Compound, Symmetry, Functional, Formation energy [eV per atom]
barium iron lead sulfide Ba3Fe2PbS9, No. 164, DFT (PBEsol), -0.94